1. W₂MoS₄Se₂ in Cm, no. 8, atomically thin sheet, 2 layers: rev-vdW-DF2 (remark: doubtful) electron affinity 4.2 eV
2. ordered GeS₀.₅Se₀.₅ in P2₁/m, no. 11, atomically thin sheet, 2 layers: LDA electron affinity 3.7 eV
3. (112̄0)-oriented Pb₂SnS₂Se surface in P3m1, no. 156, 4.3 Å film: r2SCAN electron affinity 3.2 eV
4. copper indium aluminum oxide Cu₂InAlO₄ in C2/m, no. 12, (010) slab, 7.7 Å film: HSE06 electron affinity 4.1 eV
5. (112̄0)-oriented TiSiC₂ surface in P3m1, no. 156, 4.9 Å film: LDA electron affinity 4.1 eV
6. (010)-oriented Ge₂SiN₄ surface in P2₁/m, no. 11, 4.5 Å film: LDA electron affinity 5.7 eV
7. (010)-oriented Cd₂HgSTe₂ surface in Imm2, no. 44, 4.5 Å film: LDA electron affinity 4.4 eV
8. magnesium tantalum niobium oxide MgTaNbO₆ in P4̄2₁m, no. 113, (100) slab, 9.5 Å film: WC electron affinity 5.0 eV